formula, space group, theory, n (HSE06), optical birefringence from the HSE06 hybrid functional
Li2ZnSe2, P3m1, "HSE06, on the structure from r2SCAN, of the electrons alone, at long wavelengths", 2.304, 0.042
CaB2C2, No. 140, "HSE06, on the structure from r2SCAN, of the electrons alone", 3.268, 0.811